First-principles data

r2SCAN+U run on La₂MnFeO₆ in P1̄, #2 finished: mh* at 22° from [11̄1̄] = 3.4 m_e, mh* at 21° from [11̄1] = 4.9 m_e, mh* at 3° from [111̄] = 23 m_e